LAK predicts that Sc3H2FBr3I3 (Cm) (remark: doubtful: it includes the strain energy of another functional's geometry) has an energy of mixing from ScHBrI and ScFBrI in the R3m structure of -2.153 meV/atom.